single Mn adatom at a densely packed step edge of Au(100) by transition-state theory on RPBE with r²SCAN+rVV10's prefactor (remark: the same calculation in r2SCAN+rVV10 missed its lab check on barriers; the prefactor is assumed, and may be tenfold off; only a scale, as the barrier is under 3 kT) => frequency per pathway of exchange descent at the step edge at 250 °C 3.6e+11 s⁻¹, frequency per pathway of exchange descent at the step edge at 400 °C 6.3e+11 s⁻¹
single Mg adatom at a densely packed step edge of V(110) by transition-state theory on PBEsol (remark: the same calculation in r2SCAN+rVV10 missed its lab check on barriers; the search for paths was incomplete; a saddle lies slightly off the traced path; the prefactor is assumed, and may be tenfold off) => frequency per pathway of exchange descent at the step edge at 25 °C 0.041 s⁻¹, frequency per pathway of exchange descent at the step edge at 100 °C 22 s⁻¹, frequency per pathway of exchange descent at the step edge at 250 °C 29000 s⁻¹, frequency per pathway of exchange descent at the step edge at 400 °C 1.5e+06 s⁻¹
single tin adatom at an A-type step, with its square microfacet, on Ti(0001) by transition-state theory on RPBE with PBEsol's prefactor (remark: the same calculation in r2SCAN+rVV10 missed its lab check on barriers; the prefactor is assumed, and may be tenfold off) => frequency per pathway of exchange descent at the step edge at 25 °C 1.7e+07 s⁻¹, frequency per pathway of exchange descent at the step edge at 100 °C 1.7e+08 s⁻¹, frequency per pathway of exchange descent at the step edge at 250 °C 2.4e+09 s⁻¹, frequency per pathway of exchange descent at the step edge at 400 °C 1e+10 s⁻¹
one Ni adatom at the triangular-microfaceted B step of the Cu(111) surface by transition-state theory on RPBE with r²SCAN+rVV10's prefactor (remark: the same calculation in r2SCAN+rVV10 missed its lab check on barriers; the prefactor is assumed, and may be tenfold off) => frequency per pathway of exchange descent at the step edge at 25 °C 4.6e+10 s⁻¹, frequency per pathway of exchange descent at the step edge at 100 °C 9.9e+10 s⁻¹
a single Ti adatom at a close-packed step of Ir(100) by transition-state theory on r²SCAN+rVV10 (remark: this method missed its lab check on barriers; the prefactor is assumed, and may be tenfold off) => frequency per pathway of exchange descent at the step edge at 25 °C 4.6e-12 s⁻¹, frequency per pathway of exchange descent at the step edge at 100 °C 2.9e-07 s⁻¹, frequency per pathway of exchange descent at the step edge at 250 °C 0.085 s⁻¹, frequency per pathway of exchange descent at the step edge at 400 °C 91 s⁻¹
a single Rh adatom at a close-packed step of Nb(110) by transition-state theory on r²SCAN+rVV10 with PBEsol's prefactor (remark: this method missed its lab check on barriers; the program warned about an electronic state; the slab's magnetism may be an artefact; the prefactor is assumed, and may be tenfold off) => frequency per pathway of exchange descent at the step edge at 25 °C 2400 s⁻¹, frequency per pathway of exchange descent at the step edge at 100 °C 140000 s⁻¹, frequency per pathway of exchange descent at the step edge at 250 °C 1.5e+07 s⁻¹, frequency per pathway of exchange descent at the step edge at 400 °C 1.9e+08 s⁻¹
single titanium adatom at an A-type step, with its square microfacet, on Al(111) by transition-state theory on PBEsol with r²SCAN+rVV10's prefactor (remark: the same calculation in r2SCAN+rVV10 missed its lab check on barriers; the adatom is metastable, as it's lower once it enters or rearranges the surface; the prefactor is assumed, and may be tenfold off; only a scale, as the barrier is under 3 kT) => frequency per pathway of exchange descent at the step edge at 25 °C 2.9e+12 s⁻¹, frequency per pathway of exchange descent at the step edge at 100 °C 2.9e+12 s⁻¹, frequency per pathway of exchange descent at the step edge at 250 °C 3e+12 s⁻¹, frequency per pathway of exchange descent at the step edge at 400 °C 3e+12 s⁻¹
a single Nb adatom at a close-packed step of Rh(100) by transition-state theory on r²SCAN+rVV10 with PBEsol's prefactor (remark: this method missed its lab check on barriers; the program warned about an electronic state; the slab's magnetism may be an artefact; the prefactor is assumed, and may be tenfold off) => frequency per pathway of exchange descent at the step edge at 25 °C 7.1 s⁻¹, frequency per pathway of exchange descent at the step edge at 100 °C 1500 s⁻¹, frequency per pathway of exchange descent at the step edge at 250 °C 650000 s⁻¹, frequency per pathway of exchange descent at the step edge at 400 °C 1.9e+07 s⁻¹